Σ67 (972) CSL boundary with symmetric tilt about [-111] in FCC aluminum by PBEsol (remark: the same calculation in r2SCAN missed its lab check) → grain boundary energy 0.526 J/m²
Σ25 [001](710) symmetrical tilt grain boundary in face-centered cubic rhodium by PBEsol (remark: the same calculation in r2SCAN missed its lab check) → grain boundary energy 1.689 J/m²
Σ11 (7 7 10)/(1 1 14)[1-10] asymmetric tilt grain boundary in bcc Ta by PBEsol (remark: the same calculation in r2SCAN missed its lab check; a lower structure may exist; may depend on the cell's size) → grain boundary energy 1.403 J/m²
the asymmetric 91° grain boundary (9 -1 2)/(0 1 -5) in C11b MoSi2 by RPBE (remark: not checked against measurements) → grain boundary energy 2.01 J/m²
Σ3 asymmetric tilt GB in fcc Ir, (11 11 -1) plane of one grain facing (115) of the other, tilt axis [1-10] by RPBE (remark: the same calculation in r2SCAN missed its lab check) → grain boundary energy 1.070 J/m²
31° (-5 -3 4)/(-3 2 1) asymmetric grain boundary in θ-CuAl<sub>2</sub> by r2SCAN (remark: not checked against measurements) → grain boundary energy 0.49 J/m²
Σ51 (551)[1-10] symmetric tilt grain boundary in diamond-cubic C by HSE06 (remark: not checked against measurements) → grain boundary energy 2.604 J/m²
Σ27 (115)[1-10] symmetric tilt grain boundary in CsCl-type RhAl by r2SCAN (remark: not checked against measurements) → grain boundary energy 1.469 J/m², excess volume per area 0.41 Å
the Σ11 (77-1)/(-5-57)[1-10] asymmetric tilt grain boundary in rock-salt MgO by PBEsol (remark: not checked against measurements) → grain boundary energy 2.316 J/m²
Σ11 (441)/(-2-25)[1-10] asymmetric tilt grain boundary in CsCl-type RuAl by RPBE (remark: not checked against measurements) → grain boundary energy 1.559 J/m²
Σ7 (321)[-111] symmetric tilt grain boundary in fluorite CoSi2 by RPBE (remark: not checked against measurements; may include another fault beside the boundary; a lower structure may exist) → grain boundary energy 1.052 J/m²
the Σ3 (110) twist grain boundary in fcc Cu by PBEsol (remark: the same calculation in r2SCAN missed its lab check; a lower structure may exist) → grain boundary energy 0.820 J/m²
Σ57 (558)[1-10] symmetric tilt grain boundary in bcc W by r2SCAN (remark: this method missed its lab check) → grain boundary energy 2.291 J/m², excess volume per area 0.21 Å
the Σ5 (11 7 0)/(13 1 0)[001] asymmetric tilt grain boundary in bcc Mo by RPBE (remark: the same calculation in r2SCAN missed its lab check) → grain boundary energy 1.871 J/m²
Zr (hcp) bicrystal with a (11-26) symmetric tilt boundary, rotation axis [1-100] by RPBE (remark: the same calculation in r2SCAN missed its lab check; a lower structure may exist; may depend on the cell's size) → grain boundary energy 0.586 J/m²
(11-23) twin–matrix interface in MoP (structure type WC) by r2SCAN (remark: not checked against measurements) → grain boundary energy 1.921 J/m², excess volume per area 0.34 Å
asymmetric 48.2° grain boundary (5 -7 1)/(-1 -1 1) (Σ15) in CsCl-type NiAl by PBEsol (remark: not checked against measurements) → grain boundary energy 1.21 J/m²
fcc Ag Σ9 (221)[1-10] symmetric tilt GB by PBEsol (remark: the same calculation in r2SCAN missed its lab check) → grain boundary energy 0.569 J/m²
Σ7 (111) twist grain boundary in rock-salt TiN by r2SCAN (remark: not checked against measurements) → grain boundary energy 1.746 J/m², excess volume per area 0.23 Å
the Σ21 (111) twist grain boundary in diamond-cubic Si by r2SCAN (remark: not checked against measurements) → grain boundary energy 0.607 J/m², excess volume per area 0.16 Å
Ru (hcp) bicrystal with a (33-68) symmetric tilt boundary, rotation axis [1-100] by RPBE (remark: the same calculation in r2SCAN missed its lab check) → grain boundary energy 1.876 J/m²
Σ5 (310)[001] symmetric tilt grain boundary in L12 Al3Sc by RPBE (remark: not checked against measurements) → grain boundary energy 0.813 J/m²
Σ3 asymmetric tilt GB in fcc Au, (77-5) plane of one grain facing (-1 -1 11) of the other, tilt axis [1-10] by PBEsol (remark: the same calculation in r2SCAN missed its lab check) → grain boundary energy 0.388 J/m²
Σ25 (430)[001] symmetric tilt grain boundary in bcc Nb by r2SCAN (remark: this method missed its lab check) → grain boundary energy 0.705 J/m², excess volume per area 0.13 Å